First-principles data

Compound, Method, Remark, Result
Si(CH3)2(OC(CH3)(CHC(CH3)(O)))* → Si(CH3)(OC(CH3)(CHC(CH3)(O)))* + CH3* on the Ru(0001) surface, harmonic transition-state theory on rev-vdW-DF2, this method missed its lab check on barriers, "log10 of the forward rate constant in s⁻¹ (200 °C) 10.2; log10 of the forward rate constant in s⁻¹ (300 °C) 10.7; log10 of the forward rate constant in s⁻¹ (400 °C) 11.0; log10 of the backward rate constant in s⁻¹ (300 °C, per site at unit coverages) 5.9"
AlH2I(a) → AlHI(a) + H(a) on the Mo(110) facet, harmonic transition-state theory on rev-vdW-DF2, this method missed its lab check on barriers; a bond is so stretched that an adsorbate may be little more than its pieces, log10 of the forward rate constant in s⁻¹ (200 °C) 13.0; log10 of the forward rate constant in s⁻¹ (300 °C) 13.1; log10 of the forward rate constant in s⁻¹ (400 °C) 13.1